With PBE, we obtain for CdZnS2 in R3m (remark: doubtful: it includes the strain energy of another functional's geometry) an E − E(P-6m2) of -164.6 meV per atom. Calculations on 6H-SiC with LDA (remark: doubtful: it includes the strain energy of another functional's geometry) yield an E − E(P-6m2) of -571.3 meV per atom. Calculations on hexagonal GaTe with rev-vdW-DF2 yield an E − E(P-6m2) of 0.79 meV per atom and a density of states within about 0.2 eV of the Fermi energy of 0.020 states/eV per atom.